Simulation summary

inverse Heusler Mn2CoAl (space group F-43m) (+2.4% biaxial strain in the (001) plane) was studied in r²SCAN (remark: doubtful; without LO-TO splitting), where its highest zone-center phonon equals 329 cm-1.